Compound  System  Functional  Remark  In 1s BE shift (initial state only) vs. mean In BE of the defect-free film [eV]  In 1s binding energy shift in the initial-state approximation, relative to the same atom without the defect [eV]
amorphous indium gallium zinc oxide with an atomic ratio of In:Ga:Zn = 3:1:1  In atom (with a share of the trapped electrons; neighbours O at 2.10, 2.16, 2.21, 2.32 and 2.43 Å; nearest metal In at 2.93 Å; 2.58 Å from the defect) at interstitial H (charge -1; as a hydroxyl; nearest metals Ga at 2.5 Å, In at 2.6 Å, In at 2.6 Å, Ga at 2.6 Å and In at 3.1 Å)  r2SCAN  not checked against measurements; a learned potential made the glass; metals trap two of the electrons, and in HSE06 such forms are almost never as stable as charge +1; without the cell's charged background, about 0.2 eV higher per unit of positive charge; with the core hole its sign may differ  0.47  0.51
amorphous indium gallium zinc oxide with an atomic ratio of In:Ga:Zn = 1:4:1  In atom (bonded to 5 O; 3.96 Å from the defect) at an O vacancy (charge 0; the missing O was bonded to 1 In and 2 Ga; nearest metals Ga at 1.8 Å, In at 1.8 Å, Ga at 2.6 Å, Ga at 3.3 Å and Ga at 3.3 Å)  r2SCAN  not checked against measurements; a learned potential made the glass; with the core hole its sign may differ  -0.35  0.01
a-In-Ga-O (cation ratio In:Ga = 1:5)  In atom (bonded to 6 O; to 5 O without the defect; 3.48 Å from the defect) at an O vacancy (charge +2; the missing O was bonded to 3 Ga; nearest metals Ga at 1.8 Å, Ga at 2.3 Å, Ga at 2.4 Å, Ga at 2.5 Å and In at 3.5 Å)  r2SCAN  not checked against measurements; a learned potential made the glass; without the cell's charged background, about 0.2 eV higher per unit of positive charge; with the core hole its sign may differ  0.72  0.47
a-In-Zn-O (cation ratio In:Zn = 5:1)  In atom (bonded to 6 O; 3.82 Å from the defect) (the higher in shift of 2 such) at an O vacancy (charge 0; the missing O was bonded to 3 In; nearest metals In at 2.3 Å, In at 2.3 Å, In at 2.4 Å, In at 2.8 Å and In at 3.2 Å)  r2SCAN  not checked against measurements; a learned potential made the glass; with the core hole its sign may differ  -0.02  0.25